Calculations on AgIn(CO3)2 (R-3) with r²SCAN+rVV10 yield a ΔH_f of -1.42 eV per atom.

With DFT-HSE06, we obtain for MgSiP2 (#33) a ΔH_f of -0.50 eV per atom.

With DFT-r2SCAN, we obtain for HfTa9O25 (#2) a ΔH_f of -3.06 eV per atom.

With DFT-r2SCAN, we obtain for Ba2Sc8In2Si2O3 (#139) a ΔH_f of -1.54 eV per atom.

Calculations on GeSi3 (R-3m) with DFT-r2SCAN yield a ΔH_f of 0.01 eV per atom.

Calculations on Zn2PI (#122) with DFT-HSE06 yield a ΔH_f of -0.47 eV per atom.

With DFT-r2SCAN, we obtain for YB2C (Pbam) a ΔH_f of -0.61 eV per atom.

With r²SCAN+rVV10, we obtain for CsLiGa2Te2S2 (#2) a ΔH_f of -0.95 eV per atom.

Calculations on LuHf2IrGeAs (#59) with DFT-r2SCAN yield a ΔH_f of -1.13 eV per atom.

With DFT-r2SCAN, we obtain for Sc2Zr3In10Pb5 (#22) a ΔH_f of -0.22 eV per atom.

With DFT-HSE06, we obtain for SrHfSiO5 (C2/c) a ΔH_f of -3.31 eV per atom.

Calculations on GdAg14Cd6InSn6Te14Se14 (#1) with r²SCAN+rVV10 yield a ΔH_f of -0.34 eV per atom.

Calculations on HfSe3 (P21/m) with rev-vdW-DF2 yield a ΔH_f of -1.03 eV per atom.

With DFT-r2SCAN, we obtain for Pr2Ni2Pb (#65) a ΔH_f of -0.44 eV per atom.

Calculations on LiAgCd2Ga2S6 (#7) with DFT-HSE06 yield a ΔH_f of -0.85 eV per atom.

Calculations on Fe4AsP3 (Pm) with DFT-r2SCAN yield a ΔH_f of -0.34 eV per atom.